First-principles data

r²SCAN+rVV10 predicts that a surface Rh atom (bonded to 9 Rh, and to Zn of the adsorbate; level with the adsorbate-free surface's top heavy atom; one of 3 alike) beside the adsorbed product of the step ZnEt2 → ZnEt* + Et* on bare Rh(111) (coverage 1.01 per nm²) (remark: the product may have lower forms) has a lower end of the Rh–Rh bond-length range of 2.65 angstrom, a largest bond length d(Rh–Rh) of 2.72 angstrom and an interatomic distance of the Rh-Zn bond (substrate to adsorbate) of 2.59 angstrom.